With r2SCAN, we obtain for ZrTaGa in P4/nmm, #129 a D(E<sub>F</sub>) of 0.78 per eV per atom. With r2SCAN, we obtain for YPdAg<sub>2</sub> in I4/mmm, #139 a D(E<sub>F</sub>) of 0.32 per eV per atom. Calculations on Y7Fe2Te2 in Imm2 with r2SCAN yield a D(E<sub>F</sub>) of 0.34 per eV per atom. Calculations on Fe<sub>6</sub>Pd<sub>5</sub>Au in Immm, #71 with r2SCAN yield a D(E<sub>F</sub>) of 0.58 per eV per atom. Calculations on Mg6Ni16As7 in Fm-3m with r2SCAN yield a D(E<sub>F</sub>) of 0.42 per eV per atom. Calculations on Sr<sub>2</sub>AuIn<sub>2</sub> in C2/m, #12 with r2SCAN yield a D(E<sub>F</sub>) of 0.61 per eV per atom. Calculations on Mn<sub>6</sub>C<sub>2</sub>N in P-31m, #162 with r2SCAN yield a D(E<sub>F</sub>) of 0.53 per eV per atom. With r2SCAN, we obtain for Zr<sub>2</sub>PdGa<sub>3</sub> in P6<sub>3</sub>/mmc, #194 a D(E<sub>F</sub>) of 0.42 per eV per atom. Calculations on Sc<sub>3</sub>IrIn<sub>2</sub>Al<sub>3</sub> in P-62m, #189 with r2SCAN yield a D(E<sub>F</sub>) of 0.30 per eV per atom. Calculations on Yb<sub>2</sub>Cu(BO<sub>3</sub>)<sub>2</sub> in C2/m, #12 with r2SCAN yield a D(E<sub>F</sub>) of 1.06 per eV per atom. With r2SCAN, we obtain for Ca<sub>3</sub>Ir<sub>6</sub>P<sub>5</sub> in Pmmn, #59 a D(E<sub>F</sub>) of 0.33 per eV per atom. Calculations on MnCu<sub>4</sub>Sn in F-43m, #216 with r2SCAN yield a D(E<sub>F</sub>) of 0.15 per eV per atom. With r2SCAN, we obtain for Y<sub>2</sub>Rh<sub>3</sub>Al in R-3m, #166 a D(E<sub>F</sub>) of 0.42 per eV per atom. Calculations on Zr<sub>5</sub>TaSb<sub>2</sub> in I4/mcm, #140 with r2SCAN yield a D(E<sub>F</sub>) of 0.90 per eV per atom. Calculations on Mg6ZnIn5 in P2/m with r2SCAN yield a D(E<sub>F</sub>) of 0.35 per eV per atom. With r2SCAN, we obtain for NiRhSn in P4/nmm, #129 a D(E<sub>F</sub>) of 0.75 per eV per atom.